DFT results

We ran r2SCAN on LaY2Pt2 [P4/mbm] and found that its reflectance at 450 nm is 47 %, its reflectance at 550 nm is 54 %, its reflectance at 633 nm is 61 % and its reflectance at 650 nm is 61 %.

When RhMoTi2 [No. 123] is calculated with r2SCAN, the shear modulus is 81.8 GPa, the Young's modulus E is 216 GPa, the ν is 0.32, the ρ_calc is 8.13 g/cc, the B is 198 GPa and the universal anisotropy index (5G_V/G_R + K_V/K_R − 6) is 0.42.

We ran r2SCAN+rVV10 on C18H10Cl2O2S2 [No. 2] and found that its 3p-projected electron count per S site in the occupied bands is 3.8, its S 3p-band center vs. VBM (occupied states) is -3.57 eV, its 3p-projected electron count per Cl site in the occupied bands is 5.0 and its Cl 3p-band center vs. VBM (occupied states) is -3.88 eV.

When Cd2AsBr [No. 122] is calculated with r2SCAN+rVV10, the V_zz(Br) is 0.90 ×10²¹ V/m², the quadrupole asymmetry parameter for bromine is 0.00, the Br quadrupolar coupling constant C_Q (absolute value) is 6.74 MHz and the highest Br NQR frequency is 3.37 MHz.

When UMn2Na3Te6 [No. 12] is calculated with r2SCAN+rVV10, the modulus of the Mn atomic spin moment with SO coupling is 4.45 μB, the modulus of the U atomic spin moment with SO coupling is 1.73 μB and the net spin magnetic moment including spin–orbit interaction is 10.97 μB per formula unit.

We ran r2SCAN on Pt2RbS3 [No. 166] and found that its electron effective mass m* is 0.55 m_0.

We ran r2SCAN+rVV10 on In2Mg2Te5 [No. 164] and found that its bulk modulus divided by modulus of rigidity is 2.03, its compressional wave velocity is 3.09 km/s, its speed of sound (transverse waves) is 1.68 km/s, its Debye sound velocity v_D is 1.88 km/s, its θ_Debye is 176 K and its lower limit of lattice thermal conductivity is 0.35 W/(m K).

We ran r2SCAN on Ru2CoHf3 [No. 123] and found that its d ln μ/d ln V of the magnetic moment μ is 1.81 and its B is 185 GPa.

When C6H14Cl2N2O2Pt [No. 7] is calculated with r2SCAN+rVV10, the 2p-projected electron count per N site in the occupied bands is 3.2, the N 2p-band center vs. VBM (occupied states) is -6.48 eV, the 1s-projected electron count per H site in the occupied bands is 0.7, the H 1s-band center vs. VBM (occupied states) is -5.66 eV, the 5d-projected electron count per Pt site in the occupied bands is 8.5 and the Pt 5d-band center vs. VBM (occupied states) is -1.74 eV.

We ran r2SCAN with spin–orbit coupling on Rb2TeF8 [No. 44] and found that its valence-band spin splitting is 0.00 meV and its magnitude of the conduction-band spin splitting is 0.00 meV.

We ran r2SCAN on Ga2Ru2Mg [No. 127] and found that its product of resistivity and electron mean free path along the least favourable axis is 55.1 ×10⁻¹⁶ Ω m².

We ran r2SCAN on GaZn2MgSr [No. 44] and found that its elastic constant C11 is 70.9 GPa, its elastic constant C12 is 31.0 GPa, its elastic constant C13 is 43.0 GPa, its elastic constant C22 is 77.0 GPa, its elastic constant C23 is 36.8 GPa and its elastic constant C33 is 68.2 GPa.